Calculated properties

rhombohedral Ge3Si in R3m / DFT-HSE06 / calculated band gap: 1.02 eV